DFT results

With r²SCAN+rVV10, we obtain for Y8CTe3Se3 (R-3m, #166) a calculated band gap with spin-orbit coupling of 0.00 eV.
Calculations on YSc2Ni9 (R-3m, #166) with DFT-r2SCAN yield an energy of formation of -0.41 eV per atom.
With DFT-r2SCAN, we obtain for ErAl (Pbcm, #57) (remark: metallic, and in good metals electrons carry most of the heat) a bulk over shear modulus of 1.44, a longitudinal sound speed of 4.38 km/s, a transverse sound speed of 2.63 km/s, a mean sound speed of 2.91 km/s, a Debye temperature of 307 K and a minimum lattice thermal conductivity of 0.67 W/(m K).
With DFT-r2SCAN, we obtain for Nb2NiIr (P4/mmm, #123) a states at Fermi level with spin-orbit coupling of 0.77 per eV per atom and a cohesive energy with spin-orbit coupling of 6.30 eV/atom.
Calculations on PtSeS (C2/m) with r²SCAN+rVV10 yield a field gradient Vzz (Se) of -5.99 ×10²¹ V/m², a field gradient's asymmetry (Se) of 0.11, a field gradient Vzz (S) of -7.05 ×10²¹ V/m², a field gradient's asymmetry (S) of 0.04, a quadrupole coupling size (S) of 11.8 MHz and a highest NQR line (S) of 5.92 MHz.
Calculations on Mn4GaSiC2 (P-6m2, #187) with DFT-r2SCAN yield an electrons per atom (filled shells, Mn 3d) of 5.7, a band centre from the Fermi level (filled shells, Mn 3d) of -3.01 eV, an electrons per atom (filled shells, Ga 4s) of 1.1, a band centre from the Fermi level (filled shells, Ga 4s) of -7.00 eV, an electrons per atom (filled shells, Ga 4p) of 2.4 and a band centre from the Fermi level (filled shells, Ga 4p) of -4.11 eV.
Calculations on Rb2NdYSe4 (P2/m, #10) with r²SCAN+rVV10 yield a nearest neighbours (Y–Se) of 2.89 Å, a nearest neighbours (Nd–Se) of 2.96 Å and a nearest neighbours (Rb–Se) of 3.39 Å.
With DFT-r2SCAN, we obtain for Ta4NbCr (P4/mmm) a net moment of 0.12 μB per atom.
With r²SCAN+rVV10, we obtain for LaIrSb (I41md, #109) a colour CIELAB (L*) of 74, a colour CIELAB (a*) of 1, a colour CIELAB (b*) of 8 and a colour CIELAB (C*) of 8.
With r²SCAN+U, we obtain for KCeIn2Br6 (R3, #146) a band centre from the valence band top (filled shells, In 5s) of -2.38 eV, an electrons per atom (filled shells, In 5p) of 0.8, an electrons per atom (filled shells, Br 4p) of 5.4 and a band centre from the valence band top (filled shells, Br 4p) of -2.30 eV.
Calculations on Mg2Zn16Ga (R3m) with DFT-r2SCAN yield a plasma frequency of 5.51 eV, a rms Fermi velocity of 8.32 ×10⁵ m/s, a resistivity times mean free path of 14.3 ×10⁻¹⁶ Ω m², a lowest plasma frequency of 5.50 eV, a highest plasma frequency of 5.53 eV and a resistivity times mean free path along best axis of 14.2 ×10⁻¹⁶ Ω m².
Calculations on Pb3O(OH)2I2 (C2/m, #12) with DFT-r2SCAN yield an electron density of states mass of 0.49 m_e, an effective density of conduction states at 300 K of 8.7e+18 per cm³, a distance to the next conduction band of 0.49 eV, a hole mass of 1.9 m_e, a hole density of states mass of 4.8 m_e and an effective density of valence states at 300 K of 2.6e+20 per cm³.
Calculations on LaBiS3 (P21/c, #14) with r²SCAN+SOC yield a valence spin splitting of 0.00 meV, a valence spin splitting coefficient α of 0.00 eV Å, a conduction spin splitting of 0.00 meV and a conduction spin splitting coefficient α of 0.00 eV Å.
With DFT-r2SCAN, we obtain for Fe3Zn (Pm-3m, #221) a site moments (Fe) of 2.74 μB and a site moments (Zn) of -0.10 μB.
Calculations on Ni3Pd2Pt (P-1, #2) with DFT-r2SCAN yield an energy of formation of -0.02 eV per atom.
With DFT-r2SCAN, we obtain for ScAuAl2 (Cmcm, #63) a states at Fermi level with spin-orbit coupling of 0.47 per eV per atom.
With DFT-r2SCAN, we obtain for MnCu8Ga2 (C2/m) a volume of 12.3 Å³ per atom.
Calculations on Cr7Te8 (C2/m) with DFT-r2SCAN yield a sizes of spin moments (with spin-orbit coupling, Te) of 0.18 μB and a net spin moment (with spin-orbit coupling) of 26.05 μB per formula unit.
With DFT-r2SCAN, we obtain for Ag5Sb (Amm2, #38) an interband ε2 (0.5 eV) of 80, an interband ε2 (0.75 eV) of 70, an interband ε2 (1 eV) of 40, an interband ε2 (1.25 eV) of 26, an interband ε2 (1.5 eV) of 22 and an interband ε2 (2 eV) of 15.
With DFT-r2SCAN, we obtain for YNbRh2Sb2 (Pmn21, #31) an elastic constant (C11) of 218 GPa, an elastic constant (C12) of 87.8 GPa, an elastic constant (C13) of 91.3 GPa, an elastic constant (C22) of 201 GPa, an elastic constant (C23) of 86.1 GPa and an elastic constant (C33) of 217 GPa.
Calculations on Rb3PuO4 (P2/c, #13) with DFT-r2SCAN yield a nearest neighbours (Pu–O) of 2.05 Å and a nearest neighbours (Rb–O) of 2.69 Å.
Calculations on K2ZrWN4 (I-4, #82) with DFT-r2SCAN yield an electron mass (in the ab plane) of 0.77 m_e and an electron mass (along c) of 1.9 m_e.
Calculations on Ti4Ru3Al (Pmmm, #47) with DFT-r2SCAN yield a bulk modulus of 199 GPa.
Calculations on Ni9Sn2S2 (I-4m2, #119) with DFT-r2SCAN yield an electrons per atom (filled shells, Ni 3d) of 8.9, a band centre from the Fermi level (filled shells, Ni 3d) of -2.01 eV, an electrons per atom (filled shells, Sn 5s) of 1.4, a band centre from the Fermi level (filled shells, Sn 5s) of -8.84 eV, an electrons per atom (filled shells, Sn 5p) of 3.0 and a band centre from the Fermi level (filled shells, Sn 5p) of -4.68 eV.
With r²SCAN+U, we obtain for ZnFeAlO4 (Imma, #74) a mean electron mass of 2.50 electron masses.
With DFT-r2SCAN, we obtain for La2Ir3GaAl4 (P-4m2, #115) a mean Bader charge (La) of 1.57 e, a mean Bader charge (Ir) of -3.05 e, a mean Bader charge (Ga) of -0.89 e and a mean Bader charge (Al) of 1.72 e.
With DFT-r2SCAN, we obtain for Ba2PtGa5 (Cmcm, #63) an interband ε2 (3 eV) of 14 and an interband ε2 (5 eV) of 5.5.
With r²SCAN+U shifted to the HSE06 gap, we obtain for ZnMn3O7 (R-3, #148) a refractive index at 589 nm (across c) of 2.60 and a refractive index at 589 nm (along c) of 2.23.
Calculations on Pm(OH)3 (P63/m, #176) with DFT-r2SCAN yield an electron mass (in the ab plane) of 0.63 m_e and an electron mass (along c) of 0.56 m_e.
With DFT-r2SCAN, we obtain for GdSc(BO3)2 (R-3) a calculated band gap of 4.56 eV.
With DFT-r2SCAN, we obtain for Lu5Zr3Ni16As12 (P-62m, #189) a volume of 14.8 Å³ per atom.
With r²SCAN+rVV10, we obtain for AlPSe (P21/m, #11) an energy above hull of 139 meV/atom, a cohesive energy of 3.91 eV/atom and a density of 3.03 g/cm³.